Cu2In2Se3S in No. 5 by r2SCAN meta-GGA => E_f -0.58 eV/atom
Li5PS4Cl2 in No. 38 by diffusion Monte Carlo on cohesion (with LDA's fixed nodes, against r2SCAN+rVV10) => DMC correction to E_coh -0.05 eV/atom
SrMg2Bi2 in P-3m1 by r2SCAN+rVV10 => G-modulus 26 GPa, elastic modulus (E) 64 GPa
zirconium copper carbide (Zr3Cu3C) in No. 227 by r2SCAN meta-GGA => compression modulus 151 GPa
O3-potassium chromium disulfide by r2SCAN+DMFT on the frontier bands at 600 K, paramagnetic => PM-phase gap of the frontier-band model within DMFT 3.3 eV, persistent on-site moment m_loc with the frontier bands treated in DMFT 3 μ_B
calcium magnesium sulfide (CaMgS2) in No. 166, (10-14) facet by r2SCAN meta-GGA => IP 5.29 eV
magnesium gallium aluminum telluride (MgGaAlTe4) in No. 82 by r2SCAN meta-GGA => net magnetic moment μ 0.00 Bohr magnetons per atom
intermetallic Ta5Ru6Cu in No. 71 by r2SCAN meta-GGA => E_f -0.38 eV/atom